Calculations on CoVZr [Imma] with DFT (r2SCAN) yield a mean separation ⟨d⟩ between zirconium and its 15 closest neighbors of 2.967 Å.
With DFT (r2SCAN), we obtain for Pd₄Zr₃HfGe₄ [Pm] a mean separation ⟨d⟩ between zirconium and its 15 closest neighbors of 3.105 Å and a mean separation ⟨d⟩ between hafnium and its 15 closest neighbors of 3.098 Å.
With DFT (r2SCAN), we obtain for Pd₄ZrHf₃Ge₄ [Pm] a mean separation ⟨d⟩ between zirconium and its 15 closest neighbors of 3.096 Å and a mean separation ⟨d⟩ between hafnium and its 15 closest neighbors of 3.089 Å.